Computed values

When Ge₄Pt [P4/nbm] is calculated with r²SCAN, the width of the hyperbolic frequency range is 0.00 eV and the ⟨ε_2^inter⟩ (800–2500 nm) is 59.
We ran r²SCAN on IrNV₂ [R3̄m] and found that its width of the hyperbolic frequency range is 0.00 eV and its ⟨ε_2^inter⟩ (800–2500 nm) is 54.
When AuCuO₂ [I4₁22] is calculated with r²SCAN, the width of the hyperbolic frequency range is 0.00 eV and the ⟨ε_2^inter⟩ (800–2500 nm) is 12.
When La2Pd4In5 [Fmmm] is calculated with r²SCAN, the width of the hyperbolic frequency range is 0.00 eV and the ⟨ε_2^inter⟩ (800–2500 nm) is 38.
We ran r²SCAN on Ge₂LaRh₂ [P4/nmm] and found that its width of the hyperbolic frequency range is 0.00 eV and its ⟨ε_2^inter⟩ (800–2500 nm) is 40.
When GaPdY₂ [P4/mmm] is calculated with r²SCAN, the width of the hyperbolic frequency range is 0.00 eV and the ⟨ε_2^inter⟩ (800–2500 nm) is 35.
We ran r²SCAN on Fe₂Sc₃Zn [P4/mmm] and found that its width of the hyperbolic frequency range is 0.00 eV and its ⟨ε_2^inter⟩ (800–2500 nm) is 27.
We ran r²SCAN on BNi₆Sc₂ [R3̄m] and found that its width of the hyperbolic frequency range is 0.00 eV and its ⟨ε_2^inter⟩ (800–2500 nm) is 32.
We ran r²SCAN on MgPd₂Y₂ [Immm] and found that its width of the hyperbolic frequency range is 0.00 eV and its ⟨ε_2^inter⟩ (800–2500 nm) is 36.
We ran r²SCAN on Sc3Rh2Ag [P4/mmm] and found that its width of the hyperbolic frequency range is 0.00 eV and its ⟨ε_2^inter⟩ (800–2500 nm) is 29.
When Hf9TiIn2 [P4/mmm] is calculated with r²SCAN, the width of the hyperbolic frequency range is 0.00 eV and the ⟨ε_2^inter⟩ (800–2500 nm) is 54.
We ran r²SCAN on IrSiSr [Cmce] and found that its width of the hyperbolic frequency range is 0.05 eV and its ⟨ε_2^inter⟩ (800–2500 nm) is 22.
We ran r²SCAN+U on Ag₂CrO₂ [P3̄m1] and found that its width of the hyperbolic frequency range is 0.77 eV and its ⟨ε_2^inter⟩ (800–2500 nm) is 11.
When GaIn₄ [P4/nbm] is calculated with r²SCAN, the width of the hyperbolic frequency range is 0.00 eV and the ⟨ε_2^inter⟩ (800–2500 nm) is 82.
When RuScZn [I4mm] is calculated with r²SCAN, the width of the hyperbolic frequency range is 0.32 eV and the ⟨ε_2^inter⟩ (800–2500 nm) is 13.
When ZnGa8Al2 [C2/m] is calculated with r²SCAN, the width of the hyperbolic frequency range is 0.00 eV and the ⟨ε_2^inter⟩ (800–2500 nm) is 118.
We ran r²SCAN on OP₄Y₅ [I4] and found that its width of the hyperbolic frequency range is 0.00 eV and its ⟨ε_2^inter⟩ (800–2500 nm) is 4.5.
We ran r²SCAN on Y2Ni3CuGe4 [P-4m2] and found that its width of the hyperbolic frequency range is 0.00 eV and its ⟨ε_2^inter⟩ (800–2500 nm) is 28.
We ran r²SCAN on Y2PtGa3 [Fmmm] and found that its width of the hyperbolic frequency range is 0.00 eV and its ⟨ε_2^inter⟩ (800–2500 nm) is 25.
When Ba3Pd2Ga2 [Immm] is calculated with r²SCAN, the width of the hyperbolic frequency range is 0.00 eV and the ⟨ε_2^inter⟩ (800–2500 nm) is 25.
When In₂Sc [I4₁/amd] is calculated with r²SCAN, the width of the hyperbolic frequency range is 0.00 eV and the ⟨ε_2^inter⟩ (800–2500 nm) is 45.
When InMg₅Pt₆ [Immm] is calculated with r²SCAN, the width of the hyperbolic frequency range is 0.00 eV and the ⟨ε_2^inter⟩ (800–2500 nm) is 20.
When CaMgPd2 [P4/mmm] is calculated with r²SCAN, the width of the hyperbolic frequency range is 0.11 eV and the ⟨ε_2^inter⟩ (800–2500 nm) is 41.
When BaCu₄S₄ [I4/m] is calculated with r²SCAN, the width of the hyperbolic frequency range is 0.00 eV and the ⟨ε_2^inter⟩ (800–2500 nm) is 12.